Computed values

According to r²SCAN+rVV10, melt-quenched amorphous Si–B–C–N (5 at.% Si, 18 at.% B, 60 at.% C and 17 at.% N, 2.311 g/cc) (remark: a learned potential made the glass) has a Young's modulus E of 223 GPa, a mean coordination number of 3.18, an average bond length d_avg of 1.512 Å, a formation energy per atom (E_form) of 0.113 eV per atom and a scalar pressure of 1.5 GPa.